Calculated properties

Q: What does r²SCAN give for an O atom (bonded to 1 In and 2 Ga; 2.90 Å from the defect) at an O vacancy holding one H (charge +1; as H on metal; the missing O was bonded to 3 In and 1 Ga; nearest metals In at 2.2 Å, Ga at 2.3 Å, In at 2.3 Å, In at 2.7 Å and Ga at 3.6 Å) in amorphous InGaZnO4 (remark: such values missed their lab check; a learned potential made the glass)?
A: The quadrupole coupling C_Q of ¹⁷O is 5.15 MHz and the field-gradient asymmetry η is 0.39.